r²SCAN+rVV10 gives interstitial S inside the layer in free-standing monolayer 2H-WS2 a most stable charge with Fermi level in mid gap of 0.00 e.
r²SCAN+rVV10 gives an adatom of H on free-standing monolayer MoS2 (2H) under 2% biaxial tension a most stable charge with Fermi level in mid gap of 1 e.
HSE06 hybrid DFT predicts that In_ad on free-standing ML 2H-MoTe<sub>2</sub> (remark: a charge is only barely stable) has a most stable charge with Fermi level in mid gap of 1 e, a highest stable charge of 1 e and a lowest stable charge of -1 e.
HSE06 hybrid DFT gives Co_Se in free-standing monolayer 2H-MoSe<sub>2</sub> a most stable charge with Fermi level in mid gap of 0.00 e, a highest stable charge of 1 e and a lowest stable charge of -1 e.
HSE06 hybrid DFT gives substitutional V on the W site in freestanding monolayer 2H-WSe<sub>2</sub> a most stable charge with Fermi level in mid gap of -1 e, a highest stable charge of 0.00 e and a lowest stable charge of -1 e.
dielectric-dependent range-separated hybrid r²SCAN predicts that Bi atom adsorbed on the surface of a freestanding 1T-SnSe<sub>2</sub> monolayer (remark: a further charge may be stable; a charge is only barely stable) has a most stable charge with Fermi level in mid gap of 1 e, a highest stable charge of 2 e and a lowest stable charge of 0.00 e.
HSE06 hybrid DFT predicts that substitutional defect (CO)_N in an unsupported h-BN monolayer has a most stable charge with Fermi level in mid gap of 0.00 e, a highest stable charge of 1 e and a lowest stable charge of -1 e.